When LuInSn2 [P4/nmm] (sheared by +3% between the [110] and [001] axes) is calculated with r2SCAN-L, the mean density of states in a window of roughly ±0.2 eV centred on EF is 0.449 states/eV per atom.